Computed values

chalcopyrite TlCuTe2 was studied in PBEsol, where its V/N equals 30.6 Å³ per atom. Within r2SCAN+SOC, BaAsF (space group Cmcm, orthorhombic) is found to have a V/N of 24.0 Å³ per atom.